densified a-SiO₂, one CH4 molecule, at the saddle point of the hop through one cell's limiting aperture, a ring window of 9 Si and 9 O atoms, centered 2.17 Å from the closest atom of the undeformed glass, nearest contact H–O 2.05 Å
functional: r2SCAN+rVV10
remark: the glass is a bond-switching model
highest harmonic normal-mode frequency of the gas species with the glass network fixed: 3400 cm^-1
ω_harm of the guest (2nd highest mode, fixed host): 3300 cm^-1
3rd highest harmonic frequency of the guest (host atoms fixed): 3260 cm^-1
guest harm. vib. freq. (4th highest, glass fixed): 3110 cm^-1
guest harm. vib. freq. (5th highest, glass fixed): 1620 cm^-1
guest harm. vib. freq. (6th highest, glass fixed): 1530 cm^-1

amorphous SiO2 with one OH group to six Si (modelled as Si36O75H6), one CO2 molecule, at one cell's lowest site, centred 3.02 Å from the nearest atom of the undisturbed glass, closest contact O to O 2.83 Å, at rest
functional: r2SCAN+rVV10
remark: the glass is a bond-switching model
guest harm. vib. freq. (7th highest, glass fixed): 90 cm^-1
guest harm. vib. freq. (8th highest, glass fixed): 90 cm^-1
guest harm. vib. freq. (9th highest, glass fixed): 60 cm^-1

hydrogenated amorphous carbon (a-C:H) with 36% H (modelled as C96H54), one H2O molecule, at one cell's bottleneck, in a ring of 26 C atoms, centred 1.39 Å from the nearest atom of the undisturbed glass, closest contact H to H 1.83 Å, at the transition state
functional: r2SCAN+rVV10
remark: the glass is a bond-switching model; for the intact gas, which may also react with the glass
highest harmonic normal-mode frequency of the gas species with the glass network fixed: 3780 cm^-1
ω_harm of the guest (2nd highest mode, fixed host): 3600 cm^-1
3rd highest harmonic frequency of the guest (host atoms fixed): 1650 cm^-1
guest harm. vib. freq. (4th highest, glass fixed): 600 cm^-1
guest harm. vib. freq. (5th highest, glass fixed): 500 cm^-1
guest harm. vib. freq. (6th highest, glass fixed): 420 cm^-1

porous organosilicate glass (SiCOH) with two methyl groups to three Si (modelled as Si27C18O45H54), one CO2 molecule, at one cell's bottleneck, centred 2.5 Å from the nearest atom of the undisturbed glass, closest contact O to H 2.64 Å, at the transition state
functional: r2SCAN+rVV10
remark: the glass is a bond-switching model; one of the path's saddles is unconfirmed, so the barrier may be too low
highest harmonic normal-mode frequency of the gas species with the glass network fixed: 2410 cm^-1
ω_harm of the guest (2nd highest mode, fixed host): 1350 cm^-1
3rd highest harmonic frequency of the guest (host atoms fixed): 640 cm^-1
guest harm. vib. freq. (4th highest, glass fixed): 640 cm^-1
guest harm. vib. freq. (5th highest, glass fixed): 90 cm^-1
guest harm. vib. freq. (6th highest, glass fixed): 80 cm^-1

phosphosilicate glass (P/Si molar ratio 0.125, simulated as Si₃₂P₄O₇₄), one triplet O2 molecule, at one cell's bottleneck, in a ring of 9 Si, 1 P and 10 O atoms, centred 1.44 Å from the nearest atom of the undisturbed glass, closest contact O to O 2.55 Å, at the transition state
functional: r2SCAN+rVV10
remark: the glass is a bond-switching model; the search can miss sites where the gas takes an electron or reacts
highest harmonic normal-mode frequency of the gas species with the glass network fixed: 1640 cm^-1
ω_harm of the guest (2nd highest mode, fixed host): 250 cm^-1
3rd highest harmonic frequency of the guest (host atoms fixed): 230 cm^-1
guest harm. vib. freq. (4th highest, glass fixed): 190 cm^-1
guest harm. vib. freq. (5th highest, glass fixed): 100 cm^-1

amorphous SiN:H network in which H makes up 20% of the atoms (Si₄₄N₆₂H₂₆ cell), one H2O molecule, at rest in the deepest energy well of a single cell, centered 2.04 Å from the closest atom of the undisturbed matrix, with a closest contact of 1.95 Å between O and H
functional: r2SCAN+rVV10
remark: the glass is a bond-switching model; for the intact gas, which may also react with the glass
guest harm. vib. freq. (7th highest, glass fixed): 180 cm^-1
guest harm. vib. freq. (8th highest, glass fixed): 150 cm^-1
guest harm. vib. freq. (9th highest, glass fixed): 80 cm^-1